Relaxed structures from a DFT study of Mn on Ir's site at the antiphase boundary on (110) in IrAl (Pm-3m)

They can include metastable forms and reference structures, such as a clean host or a free molecule. Learned potentials proposed many of the starting structures, and made any amorphous part.

A guest at one site (Al66Ir65Mn, net moment 3.8 μB), relaxed in r2SCAN:
132
Lattice="0 8.4674 0 -8.9811 0 0 -1.4968 0.7234 23.4705" pbc="T T T"
Ir -8.978 1.731 0.927
Ir -5.985 1.731 0.927
Ir -2.991 1.731 0.927
Al -7.481 3.848 0.935
Al -4.488 3.848 0.934
Al -1.493 3.848 0.934
Ir -8.978 5.965 0.928
Ir -5.984 5.965 0.928
Ir -2.991 5.965 0.927
Al -7.481 8.081 0.936
Al -4.487 8.081 0.937
Al -1.494 8.081 0.936
Ir -8.979 3.842 3.035
Ir -5.985 3.842 3.035
Ir -2.991 3.842 3.033
Ir -8.978 8.075 3.037
Ir -5.985 8.076 3.037
Ir -2.991 8.075 3.036
Al -7.482 1.724 3.059
Al -4.488 1.724 3.058
Al -1.494 1.724 3.058
Al -7.482 5.958 3.059
Al -4.488 5.959 3.057
Al -1.494 5.959 3.057
Ir -8.979 1.716 5.144
Ir -5.985 1.716 5.145
Ir -2.992 1.713 5.142
Ir -8.979 5.949 5.146
Ir -5.985 5.949 5.145
Ir -2.992 5.95 5.142
Al -7.482 3.831 5.177
Al -4.483 3.831 5.174
Al -1.5 3.831 5.174
Al -7.482 8.068 5.184
Al -4.49 8.066 5.182
Al -1.492 8.066 5.182
Ir -8.988 3.807 7.236
Ir -5.977 3.808 7.237
Ir -2.992 3.812 7.241
Ir -2.992 8.047 7.244
Al -7.482 1.699 7.33
Al -4.488 1.7 7.322
Al -1.495 1.7 7.322
Al -7.483 5.939 7.311
Al -4.484 5.935 7.318
Al -1.499 5.935 7.317
Ir -8.977 8.058 7.254
Ir -5.987 8.057 7.253
Ir -8.972 1.615 9.414
Ir -5.991 1.613 9.413
Ir -2.991 1.592 9.362
Al -7.483 3.782 9.355
Ir -8.98 5.833 9.353
Ir -5.987 5.832 9.353
Ir -2.993 5.804 9.372
Al -4.474 7.97 9.442
Al -1.509 7.971 9.442
Al -4.494 3.739 9.459
Al -1.49 3.74 9.459
Al -7.483 7.991 9.46
Al -2.988 0.463 11.648
Mn -7.478 2.48 11.601
Al -9.051 0.371 11.661
Al -5.907 0.37 11.66
Al -2.989 4.644 11.658
Al -8.988 4.708 11.655
Al -5.969 4.709 11.656
Ir -7.478 6.831 11.742
Ir -4.459 6.819 11.75
Ir -1.516 6.819 11.75
Ir -4.554 2.601 11.756
Ir -1.424 2.602 11.757
Al -8.985 2.495 13.809
Al -5.973 2.495 13.81
Al -2.989 2.491 13.774
Ir -7.479 4.574 13.819
Al -8.972 6.723 13.787
Al -5.986 6.723 13.788
Al -2.988 6.718 13.804
Ir -7.479 8.889 13.806
Ir -4.484 4.607 13.861
Ir -1.492 4.607 13.861
Ir -4.479 8.844 13.865
Ir -1.499 8.843 13.865
Al -8.97 4.598 15.916
Al -5.988 4.598 15.917
Al -2.989 4.595 15.925
Al -8.971 8.829 15.916
Al -5.987 8.829 15.916
Al -2.989 8.828 15.932
Ir -7.479 2.476 15.956
Ir -4.484 2.477 15.964
Ir -1.494 2.477 15.964
Ir -7.479 6.72 15.951
Ir -4.49 6.711 15.959
Ir -1.488 6.711 15.959
Al -8.977 2.47 18.047
Al -5.982 2.47 18.047
Al -8.975 6.705 18.046
Al -5.984 6.705 18.045
Al -2.989 6.703 18.046
Al -2.989 2.47 18.05
Ir -7.48 4.585 18.062
Ir -4.487 4.587 18.066
Ir -1.491 4.587 18.066
Ir -7.48 8.824 18.067
Ir -4.487 8.819 18.068
Ir -1.491 8.819 18.068
Ir -7.48 2.465 20.177
Ir -4.487 2.464 20.176
Ir -1.493 2.464 20.176
Al -8.977 4.581 20.167
Al -5.983 4.581 20.167
Al -2.99 4.581 20.166
Ir -7.48 6.697 20.173
Ir -4.487 6.697 20.175
Ir -1.492 6.697 20.175
Al -8.977 8.815 20.168
Al -5.984 8.815 20.168
Al -2.99 8.814 20.167
Al -8.978 2.459 22.288
Al -5.984 2.459 22.288
Al -2.99 2.459 22.287
Ir -7.481 4.578 22.287
Ir -4.487 4.576 22.286
Ir -1.493 4.576 22.286
Al -8.978 6.693 22.287
Al -5.984 6.693 22.287
Al -2.99 6.693 22.287
Ir -7.481 8.809 22.287
Ir -4.487 8.81 22.287
Ir -1.493 8.81 22.286

A guest at one site (Al66Ir65Mn, net moment 3.5 μB), relaxed in r2SCAN:
132
Lattice="0 8.4674 0 -8.9811 0 0 -1.4968 0.7234 23.4705" pbc="T T T"
Ir -8.978 1.73 0.926
Ir -5.984 1.73 0.927
Ir -2.991 1.73 0.926
Al -7.481 3.846 0.936
Al -4.487 3.846 0.936
Al -1.494 3.846 0.936
Ir -8.978 5.963 0.927
Ir -5.984 5.963 0.927
Ir -2.991 5.963 0.927
Al -7.481 8.08 0.936
Al -4.487 8.08 0.936
Al -1.494 8.08 0.936
Ir -8.979 3.841 3.034
Ir -5.985 3.841 3.034
Ir -2.991 3.841 3.034
Ir -8.978 8.075 3.033
Ir -5.985 8.075 3.033
Ir -2.991 8.075 3.033
Al -7.482 1.724 3.056
Al -4.488 1.724 3.055
Al -1.494 1.724 3.055
Al -7.482 5.957 3.058
Al -4.488 5.957 3.058
Al -1.494 5.957 3.058
Ir -8.979 1.715 5.139
Ir -5.984 1.715 5.139
Ir -2.991 1.715 5.139
Ir -8.979 5.948 5.141
Ir -5.985 5.948 5.141
Ir -2.991 5.949 5.141
Al -7.482 3.832 5.179
Al -4.488 3.832 5.179
Al -1.494 3.832 5.179
Al -7.482 8.063 5.177
Al -4.489 8.064 5.176
Al -1.494 8.064 5.177
Ir -8.978 3.816 7.241
Ir -5.986 3.816 7.241
Ir -2.991 3.816 7.241
Ir -8.979 8.045 7.237
Ir -5.985 8.045 7.238
Ir -2.991 8.046 7.237
Al -7.482 1.701 7.303
Al -4.484 1.702 7.309
Al -1.498 1.702 7.309
Al -7.482 5.936 7.319
Al -4.49 5.934 7.318
Al -1.492 5.934 7.318
Ir -8.978 1.599 9.341
Ir -5.985 1.598 9.34
Ir -2.992 1.588 9.359
Al -7.482 3.74 9.447
Al -4.488 3.743 9.446
Al -1.495 3.744 9.446
Ir -8.978 5.826 9.371
Ir -5.986 5.825 9.371
Ir -2.992 5.822 9.365
Al -7.482 7.974 9.445
Al -4.482 7.974 9.431
Al -1.501 7.975 9.431
Al -9.019 0.465 11.585
Al -5.94 0.464 11.585
Al -2.989 4.691 11.648
Al -2.989 0.452 11.653
Ir -4.476 2.61 11.741
Ir -1.5 2.612 11.741
Al -8.973 4.683 11.652
Al -5.986 4.683 11.653
Ir -4.494 6.847 11.74
Ir -1.484 6.848 11.74
Ir -7.479 2.566 11.783
Ir -7.48 6.892 11.818
Al -9.006 2.525 13.79
Al -5.953 2.524 13.79
Al -2.989 2.468 13.788
Al -9.015 6.676 13.806
Al -5.944 6.677 13.806
Al -2.989 6.739 13.782
Mn -7.48 8.818 13.773
Ir -7.479 4.611 13.865
Ir -4.473 4.609 13.865
Ir -1.505 4.609 13.865
Ir -4.535 8.841 13.868
Ir -1.443 8.842 13.868
Ir -7.479 2.44 15.926
Al -8.972 4.591 15.931
Al -5.987 4.59 15.931
Al -2.989 4.59 15.934
Ir -7.479 6.739 15.936
Al -2.989 8.826 15.914
Ir -4.484 2.473 15.964
Ir -1.494 2.473 15.963
Ir -4.48 6.708 15.967
Ir -1.498 6.708 15.967
Al -8.989 8.824 15.951
Al -5.971 8.824 15.951
Al -8.972 2.467 18.045
Al -5.987 2.467 18.045
Al -8.974 6.698 18.047
Al -5.986 6.698 18.047
Al -2.989 2.466 18.051
Ir -7.48 4.582 18.067
Ir -4.488 4.581 18.068
Ir -1.49 4.581 18.069
Al -2.989 6.698 18.055
Ir -7.48 8.816 18.07
Ir -4.484 8.815 18.074
Ir -1.495 8.815 18.074
Ir -7.48 2.458 20.177
Ir -4.487 2.461 20.176
Ir -1.492 2.461 20.177
Al -8.976 4.577 20.171
Al -5.984 4.577 20.171
Al -2.99 4.577 20.17
Ir -7.48 6.696 20.178
Ir -4.487 6.693 20.178
Ir -1.492 6.693 20.178
Al -8.978 8.811 20.172
Al -5.983 8.811 20.172
Al -2.99 8.811 20.174
Al -8.978 2.456 22.288
Al -5.984 2.457 22.288
Al -2.99 2.457 22.287
Ir -7.481 4.573 22.287
Ir -4.487 4.573 22.287
Ir -1.493 4.573 22.287
Al -8.978 6.69 22.289
Al -5.984 6.69 22.289
Al -2.99 6.69 22.288
Ir -7.481 8.808 22.289
Ir -4.487 8.807 22.288
Ir -1.493 8.807 22.288

A guest at one site (Al66Ir65Mn, net moment 2.4 μB), relaxed in r2SCAN:
132
Lattice="0 8.4674 0 -8.9811 0 0 -1.4968 0.7234 23.4705" pbc="T T T"
Ir -8.978 1.726 0.926
Ir -5.984 1.726 0.928
Ir -2.99 1.726 0.926
Al -7.481 3.842 0.934
Al -4.487 3.842 0.934
Al -1.494 3.842 0.934
Ir -8.978 5.959 0.926
Ir -5.984 5.959 0.926
Ir -2.991 5.959 0.926
Al -7.481 8.076 0.936
Al -4.487 8.076 0.936
Al -1.494 8.076 0.935
Ir -8.978 3.842 3.033
Ir -5.985 3.842 3.034
Ir -2.991 3.842 3.033
Ir -8.978 8.075 3.034
Ir -5.985 8.075 3.034
Ir -2.991 8.075 3.034
Al -7.481 1.724 3.057
Al -4.487 1.724 3.057
Al -1.494 1.724 3.057
Al -7.482 5.957 3.057
Al -4.487 5.957 3.057
Al -1.494 5.957 3.057
Ir -8.978 1.719 5.141
Ir -5.985 1.719 5.141
Ir -2.991 1.719 5.141
Ir -8.978 5.953 5.141
Ir -5.985 5.953 5.141
Ir -2.991 5.953 5.141
Al -7.482 3.835 5.18
Al -4.488 3.835 5.18
Al -1.494 3.835 5.18
Al -7.482 8.069 5.181
Al -4.487 8.069 5.181
Al -1.494 8.069 5.181
Ir -8.978 3.821 7.241
Ir -5.985 3.821 7.241
Ir -2.991 3.821 7.241
Ir -8.978 8.055 7.242
Ir -5.985 8.055 7.242
Ir -2.991 8.055 7.242
Al -7.482 1.708 7.316
Al -4.488 1.708 7.317
Al -1.494 1.708 7.317
Al -7.481 5.942 7.316
Al -4.487 5.942 7.315
Al -1.494 5.942 7.316
Ir -8.976 1.593 9.363
Ir -5.988 1.593 9.363
Ir -2.991 1.592 9.364
Al -4.487 3.75 9.445
Al -7.482 3.751 9.447
Al -1.495 3.75 9.445
Ir -8.98 5.83 9.361
Ir -5.983 5.829 9.36
Ir -2.992 5.83 9.362
Al -7.482 7.981 9.45
Al -4.489 7.983 9.45
Al -1.493 7.983 9.451
Al -2.989 4.699 11.648
Al -8.974 0.463 11.659
Al -5.985 0.462 11.659
Al -2.989 0.457 11.656
Ir -7.479 2.621 11.733
Ir -4.477 2.616 11.732
Ir -1.5 2.617 11.732
Al -8.978 4.698 11.651
Al -5.981 4.697 11.651
Ir -7.48 6.853 11.748
Ir -4.489 6.851 11.74
Ir -1.488 6.852 11.741
Al -8.998 2.513 13.769
Al -5.961 2.513 13.768
Al -2.989 2.498 13.792
Al -8.972 6.738 13.789
Al -5.988 6.738 13.788
Al -2.989 6.736 13.785
Ir -7.48 4.612 13.864
Ir -4.48 4.624 13.853
Ir -1.498 4.624 13.853
Ir -7.479 8.895 13.905
Ir -4.485 8.853 13.864
Ir -1.493 8.853 13.865
Mn -7.479 2.456 15.925
Al -8.982 4.585 15.908
Al -5.979 4.583 15.908
Al -2.989 4.584 15.92
Al -8.987 8.827 15.945
Al -5.971 8.825 15.945
Al -2.989 8.832 15.927
Ir -4.502 2.475 15.962
Ir -1.476 2.476 15.962
Ir -7.48 6.706 15.961
Ir -4.486 6.705 15.962
Ir -1.492 6.706 15.962
Al -8.987 2.441 18.047
Al -5.974 2.441 18.046
Al -2.989 2.455 18.04
Ir -7.48 4.533 18.033
Al -8.971 6.685 18.047
Al -5.989 6.684 18.047
Al -2.99 6.685 18.046
Ir -4.486 4.572 18.067
Ir -1.493 4.572 18.067
Ir -7.48 8.815 18.067
Ir -4.48 8.801 18.076
Ir -1.498 8.801 18.076
Ir -7.48 2.448 20.177
Ir -4.487 2.45 20.177
Ir -1.493 2.45 20.177
Al -8.973 4.565 20.16
Al -5.988 4.565 20.16
Al -2.99 4.567 20.164
Ir -7.48 6.675 20.178
Ir -4.488 6.681 20.176
Ir -1.492 6.681 20.177
Al -8.976 8.797 20.167
Al -5.985 8.797 20.167
Al -2.99 8.799 20.171
Al -8.977 2.449 22.286
Al -5.984 2.449 22.286
Al -2.99 2.449 22.287
Ir -7.481 4.563 22.287
Ir -4.487 4.565 22.286
Ir -1.493 4.565 22.286
Al -8.977 6.681 22.287
Al -5.984 6.681 22.286
Al -2.99 6.681 22.286
Ir -7.481 8.8 22.288
Ir -4.488 8.799 22.287
Ir -1.493 8.799 22.287

A guest at one site (Al66Ir65Mn), relaxed in r2SCAN:
132
Lattice="0 8.4674 0 -8.9811 0 0 -1.4968 0.7234 23.4705" pbc="T T T"
Ir -8.97 1.733 0.911
Ir -5.984 1.733 0.928
Ir -2.997 1.733 0.911
Al -7.478 3.849 0.925
Al -4.489 3.849 0.925
Al -1.493 3.845 0.92
Ir -8.98 5.967 0.928
Ir -5.984 5.967 0.944
Ir -2.987 5.967 0.928
Al -7.478 8.083 0.925
Al -4.489 8.083 0.925
Al -1.493 8.087 0.92
Al -7.481 1.728 3.045
Al -4.488 1.728 3.045
Al -1.494 1.728 3.035
Ir -8.978 3.845 3.031
Ir -5.984 3.845 3.039
Ir -2.99 3.845 3.031
Al -1.494 5.962 3.049
Ir -8.978 8.081 3.031
Ir -5.984 8.082 3.039
Ir -2.99 8.081 3.031
Al -7.481 5.962 3.051
Al -4.487 5.962 3.051
Ir -8.979 1.721 5.137
Ir -5.985 1.721 5.141
Ir -2.99 1.72 5.138
Ir -8.978 5.954 5.141
Ir -5.985 5.954 5.144
Ir -2.991 5.954 5.141
Al -7.481 3.835 5.175
Al -4.487 3.835 5.175
Al -1.494 3.835 5.174
Al -7.481 8.071 5.175
Al -4.487 8.071 5.175
Al -1.494 8.071 5.173
Ir -8.979 3.818 7.243
Ir -5.984 3.819 7.244
Ir -2.991 3.818 7.243
Ir -8.979 8.052 7.242
Ir -5.984 8.053 7.243
Ir -2.991 8.052 7.243
Al -7.481 1.706 7.312
Al -4.487 1.706 7.312
Al -1.494 1.706 7.312
Al -7.481 5.94 7.314
Al -4.487 5.94 7.314
Al -1.494 5.94 7.314
Ir -8.979 1.586 9.365
Ir -5.983 1.586 9.365
Ir -2.991 1.585 9.366
Al -7.482 3.741 9.449
Ir -8.979 5.819 9.366
Ir -5.984 5.819 9.366
Ir -2.991 5.819 9.367
Al -7.482 7.976 9.449
Al -4.488 7.975 9.45
Al -1.495 7.976 9.45
Al -4.488 3.74 9.451
Al -1.495 3.741 9.451
Al -8.977 0.45 11.659
Al -5.982 0.449 11.659
Al -2.989 0.449 11.661
Ir -7.48 2.601 11.737
Ir -4.485 2.602 11.742
Ir -1.494 2.603 11.742
Al -8.977 4.681 11.659
Al -5.982 4.68 11.659
Al -2.989 4.681 11.661
Ir -7.48 6.837 11.734
Ir -4.486 6.836 11.739
Ir -1.493 6.837 11.739
Al -8.977 2.484 13.798
Al -5.983 2.484 13.799
Al -2.99 2.484 13.808
Al -8.976 6.717 13.793
Al -5.984 6.717 13.793
Al -2.99 6.718 13.795
Ir -7.48 4.602 13.852
Ir -4.485 4.604 13.862
Ir -1.493 4.604 13.862
Ir -7.48 8.841 13.853
Ir -4.486 8.84 13.862
Ir -1.493 8.84 13.861
Al -8.974 4.588 15.932
Al -5.986 4.588 15.932
Al -2.989 4.584 15.938
Ir -7.48 6.703 15.941
Al -8.974 8.822 15.933
Al -5.986 8.822 15.933
Al -2.989 8.826 15.937
Ir -7.48 2.47 15.958
Ir -4.495 2.47 15.975
Ir -1.484 2.47 15.975
Ir -4.483 6.704 15.957
Ir -1.495 6.704 15.957
Al -8.972 6.697 18.049
Al -5.988 6.697 18.049
Al -8.932 2.462 18.114
Al -6.029 2.462 18.114
Al -2.99 2.463 18.06
Ir -7.481 4.591 18.051
Ir -4.488 4.583 18.067
Ir -1.492 4.583 18.067
Al -2.99 6.696 18.058
Ir -7.481 8.799 18.051
Ir -4.487 8.808 18.067
Ir -1.493 8.808 18.067
Mn -7.481 2.459 20.176
Ir -4.479 2.458 20.175
Ir -1.502 2.459 20.175
Al -8.931 4.516 20.167
Al -6.029 4.516 20.166
Al -2.99 4.58 20.166
Ir -7.481 6.692 20.175
Ir -4.502 6.692 20.175
Ir -1.478 6.692 20.175
Al -2.99 8.805 20.167
Al -8.931 8.87 20.166
Al -6.031 8.871 20.166
Al -8.932 2.458 22.217
Al -6.03 2.458 22.216
Al -2.99 2.458 22.272
Ir -7.48 4.588 22.301
Ir -4.487 4.578 22.287
Ir -1.493 4.579 22.287
Al -8.972 6.691 22.281
Al -5.989 6.691 22.281
Al -2.99 6.691 22.272
Ir -7.48 8.795 22.301
Ir -4.487 8.804 22.287
Ir -1.493 8.804 22.287

A guest at one site (Al66Ir65Mn), relaxed in r2SCAN:
132
Lattice="0 8.4674 0 -8.9811 0 0 -1.4968 0.7234 23.4705" pbc="T T T"
Ir -8.977 1.737 0.927
Ir -5.984 1.746 0.942
Ir -2.99 1.737 0.927
Al -7.476 3.848 0.93
Al -4.492 3.848 0.93
Al -1.493 3.849 0.922
Ir -8.977 5.962 0.927
Ir -5.984 5.953 0.942
Ir -2.991 5.962 0.927
Al -7.435 8.083 0.866
Al -4.533 8.083 0.865
Al -1.493 8.082 0.921
Al -7.478 1.727 3.046
Al -4.49 1.727 3.046
Al -1.494 1.724 3.042
Ir -8.981 3.846 3.036
Ir -2.987 3.846 3.036
Al -7.478 5.962 3.047
Al -4.49 5.962 3.047
Al -1.494 5.966 3.041
Ir -8.97 8.08 3.019
Ir -5.984 8.08 3.036
Ir -2.998 8.08 3.019
Ir -5.984 3.846 3.052
Ir -8.979 1.719 5.139
Ir -5.985 1.718 5.147
Ir -2.99 1.719 5.139
Ir -8.979 5.955 5.139
Ir -5.985 5.956 5.147
Ir -2.99 5.955 5.139
Al -7.481 3.836 5.174
Al -4.488 3.836 5.174
Al -1.494 3.836 5.172
Al -7.481 8.07 5.168
Al -4.488 8.07 5.168
Al -1.494 8.07 5.159
Ir -8.978 3.819 7.242
Ir -5.984 3.819 7.246
Ir -2.991 3.819 7.242
Ir -8.98 8.053 7.239
Ir -5.985 8.053 7.244
Ir -2.99 8.052 7.239
Al -7.481 1.705 7.311
Al -4.487 1.705 7.311
Al -1.494 1.705 7.309
Al -7.481 5.941 7.31
Al -4.487 5.941 7.31
Al -1.494 5.941 7.309
Ir -8.978 1.587 9.364
Ir -5.984 1.587 9.366
Ir -2.991 1.586 9.364
Al -7.482 3.742 9.446
Al -4.488 3.741 9.447
Al -1.495 3.742 9.446
Ir -8.979 5.821 9.363
Ir -5.985 5.821 9.364
Ir -2.991 5.82 9.364
Al -7.482 7.976 9.445
Al -4.488 7.975 9.445
Al -1.494 7.976 9.445
Al -8.977 0.449 11.656
Al -5.982 0.448 11.657
Al -2.989 0.449 11.657
Ir -7.48 2.604 11.737
Ir -4.486 2.603 11.738
Ir -1.493 2.604 11.738
Al -8.977 4.683 11.655
Al -5.982 4.682 11.655
Al -2.989 4.683 11.656
Ir -7.481 6.837 11.736
Ir -4.486 6.837 11.738
Ir -1.493 6.838 11.737
Al -8.977 2.483 13.792
Al -5.983 2.483 13.792
Al -2.99 2.483 13.793
Al -8.977 6.719 13.791
Al -5.983 6.719 13.791
Al -2.989 6.719 13.793
Ir -7.48 4.606 13.856
Ir -4.486 4.606 13.859
Ir -1.493 4.606 13.859
Ir -7.48 8.838 13.858
Ir -4.485 8.839 13.862
Ir -1.494 8.839 13.862
Al -8.977 4.588 15.928
Al -5.984 4.588 15.928
Al -2.99 4.588 15.93
Al -8.976 8.822 15.934
Al -5.984 8.822 15.934
Al -2.989 8.822 15.943
Ir -7.48 2.468 15.954
Ir -4.485 2.469 15.963
Ir -1.493 2.469 15.963
Ir -7.48 6.706 15.955
Ir -4.486 6.705 15.963
Ir -1.493 6.705 15.963
Ir -7.48 4.578 18.049
Al -8.975 2.462 18.055
Al -5.986 2.462 18.055
Al -2.99 2.458 18.06
Ir -4.484 4.578 18.066
Ir -1.496 4.578 18.065
Al -8.975 6.697 18.056
Al -5.986 6.697 18.055
Al -2.99 6.701 18.06
Ir -7.48 8.812 18.066
Ir -4.494 8.812 18.083
Ir -1.485 8.812 18.083
Ir -7.481 2.471 20.16
Ir -4.488 2.462 20.175
Ir -1.493 2.462 20.175
Al -8.972 4.576 20.171
Al -5.989 4.576 20.171
Al -2.99 4.575 20.18
Ir -7.481 6.679 20.16
Ir -4.487 6.687 20.175
Ir -1.493 6.688 20.175
Al -8.931 8.809 20.236
Al -6.029 8.809 20.235
Al -2.99 8.809 20.181
Al -8.931 2.397 22.286
Al -6.03 2.397 22.286
Al -2.99 2.462 22.286
Ir -7.481 4.574 22.286
Ir -4.502 4.574 22.286
Ir -1.479 4.574 22.286
Al -2.99 6.686 22.286
Al -8.931 6.751 22.286
Al -6.03 6.751 22.286
Mn -7.481 8.808 22.286
Ir -4.478 8.807 22.286
Ir -1.502 8.808 22.286
